## 4H-SiC in P63mc, K on C's site, 4H polytype, hexagonal (h) C site, charge +1, 2 unpaired electrons, no free-carrier scattering, 1e20 defects/cm³, averaged over directions
HSE06 (partly with r²SCAN force constants) + T-matrix and Boltzmann transport results
remark: the same calculation in r2SCAN missed its lab check on dopants that give free carriers; the defect's scattering is probably a little low; leaves out scattering by the defect's spin or reorientation; from a small supercell, whose images affect the defect strongly
suppression of the phonon thermal conductivity at 300 K: 62 %
Δ(1/κ) at 300 K: 3.4 m K/kW